Calculated properties

Pbca ZrO2 doped with 3.12% Sr on the cation sublattice, with 1.56% charge-compensating plus 3.12% uncompensated vacancies on the O sublattice, zero external stress, random alloy modelled by one Zr31SrO61 SQS
functional: r2SCAN+rVV10
remark: not checked against measurements
minimum pseudocubic lattice parameter: 5.033 Å
pseudocubic lattice parameter bpc, with apc ≤ bpc ≤ cpc: 5.095 Å
maximum pseudocubic lattice parameter: 5.262 Å

a-In–Ga–Zn–O with cation ratio In:Ga:Zn = 1:2:1, In atom (neighbours O at 2.16, 2.16, 2.19, 2.24, 2.32 and 2.50 Å; nearest metal Zn at 2.99 Å), pristine, quenched model 7
functional: HSE06 ΔSCF on r2SCAN geometries
remark: not checked against measurements; a learned potential made the glass
In 3d binding energy relative to the average for indium in the defect-free film: 0.62 eV

Si(100)-(2×1) slab fully I-capped at the dimers, one I per dimer atom, etch step (*Si)2(*SiI)SiI + Cl(g) → (*Si)2SiICl + *SiI• (Cl• breaking the Si-Si dimer bond), in-plane supercell area: 1.18 nm2
functional: RPBE//r2SCAN+rVV10
remark: not checked against measurements; includes the strain of a crowded layer; other bonds change too; the product isn't quite the equation's; without the halogen atom's spin-orbit coupling
minimum ΔE_rxn over the sites sampled (separated reactants → product): -0.25 eV

amorphous InGaZnO4 (cooled at 3 K/ps), Zn atom (bonded to 4 O; to 5 O without the defect; 2.37 Å from the defect) at an O vacancy holding one H (charge -1; as H on metal; the missing O was bonded to 2 In and 2 Zn; nearest metals In at 1.7 Å, Zn at 1.9 Å, In at 2.1 Å, Zn at 2.4 Å and Ga at 3.4 Å)
functional: HSE06 on r2SCAN geometries
remark: such values missed their lab check; a learned potential made the glass; it may ionize in a larger cell; metals trap two of the electrons, and in HSE06 such forms are almost never as stable as charge +1
nuclear quadrupole coupling constant C_Q of ⁶⁷Zn: 24.2 MHz

HfO2(-111) (monoclinic, hydroxylated, 2.3 terminal OH + 2.3 bridging OH + 2.3 H2O per nm²), surface Hf atom (bonded to 6 O, and to N of the adsorbate; 1.9 Å below the adsorbate-free surface's top heavy atom) beside intact adsorbed Hf(NEtMe)4, adsorption density 0.76 nm⁻²
functional: HSE06 ΔSCF on r2SCAN+rVV10 geometries
remark: its lab check passed, but had no case like this; its calibration, in a metal, may not carry over; at best metastable, as a reacted form is lower; a bond of the surface opens; less sure for a transition metal in a compound
Hf 4f7/2 binding energy (referenced to the vacuum level of the adsorbate-free surface, calibrated to one measured line): 20.98 eV

gaseous MoI4, name: molybdenum tetraiodide
functional: binary-encounter-Bethe (BEB) theory on G0W0 levels//ωB97X-D3(BJ)
remark: not checked against measurements
total electron-impact ionization cross section at 10 eV: 0.616 Å²
total electron-impact ionization cross section at 12 eV: 3.35 Å²
total electron-impact ionization cross section at 15 eV: 9.09 Å²
total electron-impact ionization cross section at 20 eV: 16.0 Å²
total electron-impact ionization cross section at 30 eV: 23.7 Å²
total electron-impact ionization cross section at 50 eV: 27.7 Å²

titanium disilicide in No. 70, free-standing (001) slab, 2.98 nm thick,, short axis a, long axis c, 14 layers of atoms, ordered H adsorption on the top surface only, areal density 5.1 at./nm², temperature 300 K, transport direction [1-10]
functional: PBEsol on rescaled r2SCAN geometries
remark: not checked against measurements
width-normalized ballistic conductance: 17.4 G₀/nm
Sharvin conductance per unit area: 0.455 ×10¹⁵ S/m²
(G_bal/A)/(G_bal/A)_bulk: 0.728
conductivity normalised by its bulk value at the same constant τ: 0.535
ballistic conductance ratio G/G_clean (same crystallographic direction): 0.965

ordered Hf0.5Zr0.5O2 in No. 7, Co at the Hf position, polar orthorhombic phase, Hf and Zr in alternate (001) planes, charge -2, spin 3/2, about C1 symmetry, nucleus: Hf with 7 O at 2.04 to 2.30 Å, 3.71 Å from the atom with the most spin
functional: HSE06
remark: hardly checked against measurements for such a metal; the isotropic part lacks core polarization
Hf-177 isotropic HFCC: 0.81 MHz
axial part (A∥ − A_iso)/2 of the ¹⁷⁷Hf hyperfine tensor: 0.11 MHz

amorphous InGaO_x (In/Ga = 1/5), O atom (bonded to 1 In and 2 Ga; 3.63 Å from the defect) (the higher in coupling of 2 such) at an O vacancy (charge 0; the missing O was bonded to 3 Ga; nearest metals Ga at 1.4 Å, Ga at 1.6 Å, Ga at 2.8 Å, Ga at 3.2 Å and Ga at 3.4 Å)
functional: LAK on r2SCAN geometries
remark: such values missed their lab check; a learned potential made the glass
¹⁷O quadrupolar coupling constant C_Q: 4.94 MHz

aqueous equilibrium [As(C6H4O2)(OH)4]⁻ + C6H6O2 ⇌ [As(C6H4O2)2(OH)2]⁻ + 2 H2O, ligand, in any protonation state: catecholate
functional: r2SCAN-D4/SMD//B3LYP-D4 with no outer waters
remark: not checked against measurements, and ωB97M-V/SMD's mean absolute error on binding constants is 9.3 log units
log_10 K (25 °C): 6.3

Li and B co-doped wurtzite ZnO (8.33% and 8.33% of cation sites, respectively), zero external stress, single Zn40Li4B4O48 SQS cell, lowest-lying free (unconstrained) switching path found, 48-f.u. cell
functional: HSE06 on r2SCAN+rVV10 geometries
theoretical VBM–CBM gap (at the transition state): 2.65 eV

Re_1 on Ir(100)
functional: PBEsol
remark: the same calculation in r2SCAN+rVV10 missed its lab check on metal adatoms
ΔE_ads from the free atom (negative = exothermic): -7.644 eV

zero-bias junction of FE ZrO2(001) (Pca2_1) with Ti-terminated TiN(111) on both sides, 8 cation planes thick, rock-salt TiN strained to fit the film, abrupt single-domain model, polarization counted from cubic fluorite, with 1/2 O removed and 1/2 F added for each outermost cation at its top interface, polarized away from the top interface
functional: PBEsol on r2SCAN+rVV10 geometries
remark: not checked against measurements; a band edge is near the Fermi level in r2SCAN+rVV10, so carriers may spill into the film
out-of-plane electric field Ez inside the film (negative if antiparallel to P): -2.2 MV/cm

zincblende indium(III) phosphide in No. 216, P antisite on the In site paired with C at the P position, defect charge of -1
functional: r2SCAN
net Bader charge of one phosphorus atom located 5.4 Å from the centre of the defect: -0.83 e

interstitial oxygen near the interface between amorphous HfO2 and the underlying amorphous In3GaZn2O8, 5.1 Å deep in the a-HfO2 layer measured from interface 1, with bonds to 3 Hf and 1 O when charged +2, and to 3 Hf when charged -2
functional: HSE06
remark: one site in one model; one charge is only metastable; the glass itself may hold the carrier; the defect moves or rebonds away from this site; a charge may be bound only by the small cell; this method missed its lab check; includes rebonding
configuration-coordinate difference ΔQ between the +2 and +1 charge states: 5.9 amu^½ Å

amorphous In-Zn oxide (In:Zn = 1:5), Zn atom (bonded to 4 O; 3.57 Å from the defect) at an O vacancy holding one H (charge -1; as H on metal; the missing O was bonded to 2 In and 1 Zn; nearest metals In at 1.7 Å, Zn at 1.8 Å, In at 2.6 Å, Zn at 2.8 Å and In at 3.0 Å)
functional: HSE06 on r2SCAN geometries
remark: such values missed their lab check; a learned potential made the glass; it may ionize in a larger cell; metals trap two of the electrons, and in HSE06 such forms are almost never as stable as charge +1
nuclear quadrupole coupling constant C_Q of ⁶⁷Zn: 12.8 MHz

gas-phase reaction RhF6 + HCl → RhClF5 + HF
functional: PBE0-D3(BJ)//ωB97X-D3(BJ)
remark: the same calculation in ωB97M-V missed its lab check on activation energies; DFT didn't confirm the whole path
enthalpy of TS 2 of 2 at 298 K relative to the separated reactants, quartet surface: -2.4 kJ/mol

the reaction SiI2OC(CH3)(CHC(CH3)(O))* → SiIOC(CH3)(CHC(CH3)(O))* + I* on Sc/Si-terminated ScSi(010) (axes c < a < b)
functional: rev-vdW-DF2
remark: further bonds break past the saddle
r(Si···I) of the scissile bond in the transition structure: 3.26 Å
transition-state imaginary-mode wavenumber with immobile slab atoms, sign dropped: 32 cm⁻¹
net QTAIM charge on the adsorbate in the transition state: -2.13 e
ZPE correction to the forward barrier: -0.01 eV

single O atom adsorbed on monolayer MoTe2
functional: r2SCAN+rVV10
remark: this method missed its lab check on barriers
Ed (hopping, easiest direction): 0.954 eV

beta-gallium(III) oxide, H at an interstitial site paired with Li at the Ga position, charge +1, spin 1, on the Ga site with 4 O at a mean 1.84 Å, about Cs symmetry
functional: r2SCAN on HSE06 geometries
total spin-up minus spin-down population of the Ga atoms: -0.04 electrons
total spin-up minus spin-down population of the H atoms: 0.00 electrons
total spin-up minus spin-down population of the Li atoms: -0.01 electrons
total spin-up minus spin-down population of the O atoms: 2.05 electrons

bare Ru(0001), band of the Ru-O stretch of O bonded to C and Ru (2 modes per cell) at the reacting site after the step W(CO)6 → W(CO)5* + CO*, 1.0 nm² cell
functional: rev-vdW-DF2
remark: the product may have lower forms
bond length averaged over the stretching bonds: 2.202 Å

bare Al(111), ordered monolayer of the carboxylic acid C7HF5O2 (R-COOH → RCOO* + ½ H2, R = pentafluorophenyl), 2.9 molecules per nm², 1 per cell
functional: rev-vdW-DF2
remark: this kind of calculation missed its lab check; such changes were mostly too negative; a thicker slab binds a little more weakly
coating-induced work function change: 0.04 eV

graphene (free-standing) with a divacancy whose 4 rim atoms are O instead of C, plus one Se atom
functional: transition-state theory on HSE06-D3(BJ) on r2SCAN+rVV10 geometries
remark: not checked against measurements; bonds of the sheet break open; the atom probably desorbs more easily than it passes; rough, by a factor of ten or more; no tunnelling
log₁₀ of the rate in s⁻¹ of crossing the membrane's permeation barrier from the landing site (T = 25 °C): -27.5
log₁₀ of the rate in s⁻¹ of crossing the membrane's permeation barrier from the landing site (T = 400 °C): -5.5

α-cristobalite SiO2(101) surface with 4.9 single silanol groups per nm², band of the Si-O stretch of O bonded to Ir and Si (mixed with the rock of CH2 bonded to two C; 2 modes per cell) at the reacting site after the step O-H* + Ir(EtCp)(cod) → O-Ir(cod)* + EtCpH (cod = 1,5-cyclooctadiene), slab model with a cell area of 1.6 nm²
functional: PBEsol
remark: such values missed their lab check in r2SCAN+rVV10; another conformer than in r2SCAN+rVV10; the product may have lower forms
intensity-weighted band centre (harmonic): 990 cm⁻¹